CsAuSe₂ in No. 127, at 1.5 GPa by HSE06 hybrid DFT → change in volume -6.770 %
Ti5CrMn6 in Immm by MACE-MPA-0 (machine-learned potential) → formation energy -0.27 eV/atom
Ca₂TiRh₃ in No. 166 by PBEsol+DMFT → calculated band gap 0.00 eV
Ta₅Sb in No. 10 by SevenNet-l3i5 (machine-learned potential) (remark: doubtful: it relaxed to a cell whose proportions differ from the given one's by over 8%) → lowest optical phonon at the zone centre (negative if imaginary) 39.40 cm⁻¹
BaAuAl in No. 62 by r2SCAN meta-GGA → density of states within about 0.4 eV of the Fermi level 0.548 states/eV per atom
IrIn₂BiO₈ in No. 65 by PBEsol+SOC → density of states within about 0.4 eV of the Fermi level 0.280 states/eV per atom, largest spin moment on one atom 0.578 μB, largest orbital moment on one atom, in size 0.011 μB
ordered BaS₀.₂Se₀.₈ in No. 71 by DFT (PBEsol) → volume 34.6 Å³/atom
Ti₅Ru₃ in No. 123, ε_biax = +1.6% in the (100) plane by TM → density of states within about 0.2 eV of the Fermi level 0.761 states/eV per atom
PuAl in No. 123 by DFT (PBEsol) → density 11.32 g/cm³, lattice constant a 2.923 Å, lattice constant c 4.652 Å, mean distance from the Al site to its 2 nearest neighbours 2.923 Å
Y₄PdAu₂Zn in No. 166 by DFT (PBEsol) → elastic constant C33 142.9 GPa, elastic constant C44 32.56 GPa, Poisson's ratio (Hill average) 0.331, longitudinal speed of sound in a polycrystal 3.938 km/s, transverse speed of sound in a polycrystal 1.979 km/s, elastic Debye temperature 236.3 K
C₁₂H₁₆Cl₄N₂O₆Pt in No. 2 by rVV10 (remark: without LO-TO splitting) → highest zone-center phonon 3500 cm-1
Ge3SSe3Te2 in P3m1, -1.2% biaxial strain in the (0001) plane by r²SCAN+D3(BJ) (remark: doubtful) → energy relative to the unstrained cell 2.093 meV/atom
HgSnBi₂ in No. 131 by PET-OMat-S (machine-learned potential) (remark: doubtful: it relaxed to a cell whose proportions differ from the given one's by over 8%) → transverse speed of sound in a polycrystal 0.705 km/s, elastic Debye temperature 77.28 K
NbTe3 in Cmcm by r2SCAN meta-GGA → density of states within about 0.2 eV of the Fermi level 0.415 states/eV per atom
GeBi₂Te₄ in No. 166, ε_biax = +1% in the (10-10) plane by r²SCAN+rVV10 → strain normal to the (10-10) plane -0.554 %
LaScWO₆ in No. 149 by PET-OMat-S (machine-learned potential) → elastic constant C44 50.16 GPa, Poisson's ratio (Hill average) 0.323, longitudinal speed of sound in a polycrystal 5.724 km/s, transverse speed of sound in a polycrystal 2.928 km/s, elastic Debye temperature 402.4 K
MoNi3 in Pmmn by HSEsol → density of states within about 0.2 eV of the Fermi level 0.445 states/eV per atom
TaNbNi₂Si₂ in No. 31, at 12 GPa by r2SCAN meta-GGA → volume 12.7 Å³/atom
Ta₃W₂Mo₃ in No. 71, ε_[010] = +2.4%, uniaxial by r2SCAN meta-GGA → longest distance from W to its first shell of neighbours 3.225 Å, mean transverse strain -0.753 %
MgZn3S4 in P3m1 by vdW-DF-cx → electron effective mass 0.18 m_e
BaPd in No. 62 by SevenNet-l3i5 (machine-learned potential) → formation energy -0.56 eV/atom
TiIr₂Al in No. 225 by LAK → volume 14.6 Å³/atom
Mg₃Hg₂STe₄ in No. 160 by vdW-DF-C09 → formation energy -0.63 eV/atom
Sr2UMnO6 in Fm-3m by r2SCAN meta-GGA (remark: doubtful; without LO-TO splitting) → highest zone-center phonon 742 cm-1